DFT results

formula; space group; case; theory; cell volume per atom [Å³/atom]
cubic Sc₄CN₃; Pm3̄m; -; DFT (PBEsol); 11.5
monoclinic Zr₈CN₇; C2/m; +3.6% uniaxial strain along [100]; PET-MAD-S 1.6 (machine-learned potential); 12.5